We ran HSE06 on r²SCAN geometries on an O atom (neighbours Ga at 1.85 Å (which has 3 O), Ga at 1.86 Å (4 O), Ga at 1.97 Å (5 O); 2.99 Å from the defect) at an O vacancy (charge +1; the missing O was bonded to 4 Ga; nearest metals Ga at 1.9 Å, Ga at 2.2 Å, Ga at 2.3 Å, Ga at 2.4 Å and Ga at 3.5 Å) in indium gallium oxide (amorphous, 1 In per 5 Ga) (remark: not checked against measurements; a learned potential made the glass; it may ionize in a larger cell; this form is never the stable one in HSE06) and found that its ¹⁷O isotropic hyperfine coupling constant is -69.0 MHz, its smallest-magnitude ¹⁷O A-tensor principal component is -61.6 MHz, its ¹⁷O hyperfine principal value (intermediate in magnitude) is -62.0 MHz and its principal ¹⁷O HFCC (largest in magnitude) is -83.3 MHz.
We ran LAK ΔSCF on r²SCAN geometries on an O atom (bonded to 2 Hf at 2.09 to 2.72 Å and 3 Mo at 2.12 to 2.16 Å; 1.4 Å outside the electrode's outer plane) in a stack of monoclinic HfO2(010) between Mo(110) electrodes (remark: atoms' shifts narrowly missed their lab check; one small model of the interface; the shift's zero is unsure by a few tenths of an eV) and found that its EB − ⟨EB⟩ for O 1s (average taken in monoclinic HfO₂(010), 3–5.5 Å from the metal) is -0.11 eV.
We ran r²SCAN on r²SCAN+rVV10 geometries on a Si atom (bonded to 3 H and N, and to O of the surface) of intact adsorbed trisilylamine on amorphous InGaZnO4 with 6.9 OH per nm² (coverage 0.86 per nm²) (remark: one small patch, and a learned potential made the glass; the surface is metastable, as it has a lower form; at best metastable, as a reacted form is lower) and found that its Q_Bader of Si (ground state) is 2.79 e, its q_Bader(Si) with the core hole (hole charge included) is 2.16 e and its increase in the adsorbate's Bader electron population with the core hole (an overestimate of the charge transfer) is 0.21.
When the reaction AlH(CH3)2* + RuF5* → AlH(CH3)2F* + RuF4* on Al-terminated RuAl(100) is calculated with r²SCAN+rVV10//rev-vdW-DF2 (remark: the same calculation in rev-vdW-DF2 missed its lab check), the ETS − EIS, with the reactants adsorbed separately as the initial state is 0.58 eV.